Task: estimate the rev-vdW-DF2 result for a 2D form of monoclinic In2Sb4Te9 (#8) (2 ML) (remark: doubtful).
Answer: ionization potential (IP) 5.23 eV

Q: What does PBEsol+D3 give for a (010)-oriented surface of orthorhombic GaO (#71) (slab thickness = 7.9 Å)?
A: The ionization potential (IP) is 5.38 eV.